Simulation summary

## cubic AlKRb$_2$F$_6$ [No. 225]
DFT (r2SCAN) results
pressure derivative of the band gap: 149 meV/GPa
theoretical slope of E$_g$ versus the natural logarithm of volume: -6.77 eV
theoretical V(∂E$_g$^dir/∂V): -6.77 eV
bulk modulus of elasticity: 45.3 GPa

## rhombohedral W$_2$Zn$_2$SrRa$_3$O$_{12}$ [No. 160]
DFT (r2SCAN) results
distance between the nearest tungsten and oxygen atoms: 1.92 Å
distance between the nearest zinc and oxygen atoms: 2.14 Å
distance between the nearest strontium and oxygen atoms: 2.83 Å
distance between the nearest radium and oxygen atoms: 2.87 Å

## La4NiAg3 [Pmm2]
DFT (r2SCAN) results
plasma energy: 2.96 eV
Fermi-surface rms average of v$_F$: 3.25 ×10⁵ m/s
ρλ: 19.9 ×10⁻¹⁶ Ω m²
smallest principal plasma frequency: 2.44 eV
maximum plasma energy ħω_p: 3.27 eV
ρλ along the most favorable axis: 16.0 ×10⁻¹⁶ Ω m²

## Ca3Pt4As4 [Pmmm]
DFT (r2SCAN) results
Im ε$_{inter}$ at ħω = 0.5 eV: 32
Im ε$_{inter}$ at ħω = 0.75 eV: 31
Im ε$_{inter}$ at ħω = 1 eV: 25
Im ε$_{inter}$ at ħω = 1.25 eV: 21
Im ε$_{inter}$ at ħω = 1.5 eV: 20
Im ε$_{inter}$ at ħω = 2 eV: 12